Simulation summary

formula  symmetry  case  theory  remark  total (electronic + ionic) dielectric constant  observed
BeCd2ZnS4  R3m  -1.2% uniaxial strain along [11-20]  r²SCAN  -  9.4  -
Mg2ZrO4  Pbam  -  r²SCAN  -  17.4  -
Ac₂SeSBr₂  P4̄m2, no. 115  -  GGA-PBEsol  -  13.0  -
Cs3PS3  R3m  +1.5% uniaxial strain along [1-100]  GGA-PBEsol  -  9.6  -
BaPtH₂  R3̄m, no. 166  -  GGA-PBEsol  doubtful: it relaxed to a cell whose proportions differ from the given one's by over 8%  16.8  -
Li₂InYSe₄  P2/m, no. 10  -  r²SCAN  doubtful  27.5  -
potassium hexafluoropalladate(IV) (K₂PdF₆)  P3̄m1, no. 164  -  GGA-PBEsol  -  7.7  -
InGaP₂  Cmmm, no. 65  at 3 gigapascals  r²SCAN+D3(BJ)  -  10.8  -
Ba₄SbICl₄  Cm, no. 8  uniaxial strain ε = +1% along [010]  r²SCAN  -  9.4  -
SrLaAuSTe₂  Cmcm, no. 63  (001)-plane biaxial strain: +0.8%  GGA-PBEsol  doubtful  19.1  -
orthorhombic strontium zirconium oxide  Pnma, no. 62  +4.5% [010]/[100] shear strain  r²SCAN  -  36.5  unstrained SrZrO3 (Pnma): static permittivity 30 (ceramic, at 7 GHz)
GaAlS₂Se  Cm, no. 8  -  r²SCAN  -  8.4  -
RbK₂TlBr₄  P2/m, no. 10  (001)-plane biaxial strain: +1.2%  GGA-PBEsol  -  8.6  -
NaAg₃TiS₄  P4̄3m, no. 215  -  GGA-PBEsol  -  7.7  -
K₂CdGeSe₄  I4̄2m, no. 121  -  r²SCAN+D3(BJ)  -  8.6  -
Ba₃SSe₂  Immm, no. 71  -  GGA-PBEsol  -  14.4  -